According to DFT (r2SCAN), a Ga atom (bonded to 5 O; to 4 O without the defect; 2.53 Å from the defect) at interstitial H (charge +1; as a hydroxyl; nearest metals Ga at 2.5 Å, Zn at 2.5 Å, Zn at 2.7 Å, Ga at 2.7 Å and Ga at 2.8 Å) in non-crystalline InGaZnO4 (remark: such values missed their lab check; a learned potential made the glass; includes a lasting rearrangement of the glass) has a quadrupole coupling C_Q of ⁷¹Ga of -19.6 MHz and a field-gradient asymmetry η of 0.70.

According to DFT (r2SCAN), a Ga atom (bonded to 4 O at 1.82 to 1.87 Å) in a-InGaZnO (In:Ga:Zn = 1:3:2) (defect-free, quenched sample 5) (remark: such values missed their lab check; a learned potential made the glass) has a quadrupole coupling C_Q of ⁷¹Ga of 14.6 MHz and a field-gradient asymmetry η of 0.87.

According to HSE06 on r2SCAN geometries, a Ga atom (with a share of the trapped electrons; neighbours O at 1.84, 1.86 and 1.90 Å; nearest metal Zn at 2.51 Å; 1.63 Å from the defect) at an O vacancy (charge 0; the missing O was bonded to 1 Ga and 2 Zn; nearest metals Zn at 1.5 Å, Ga at 1.6 Å, Zn at 1.8 Å, Zn at 3.4 Å and In at 3.6 Å) in a-InGaZnO (In:Ga:Zn = 1:1:4) (remark: such values missed their lab check; a learned potential made the glass) has a quadrupole coupling C_Q of ⁷¹Ga of 14.7 MHz and a field-gradient asymmetry η of 0.84.

At the HSE06 on r2SCAN geometries level, a Ga atom (neighbours O at 1.77, 1.78 and 1.82 Å; nearest metal Ga at 3.20 Å; 2.11 Å from the defect) at an O vacancy (charge +2; the missing O was bonded to 2 In and 1 Ga; nearest metals Ga at 2.1 Å, In at 2.4 Å, In at 2.7 Å, Ga at 3.0 Å and Ga at 3.4 Å) in indium gallium oxide (amorphous, 1 In per 2 Ga) (remark: such values missed their lab check; a learned potential made the glass) shows a quadrupole coupling C_Q of ⁷¹Ga of 63.6 MHz and a field-gradient asymmetry η of 0.10.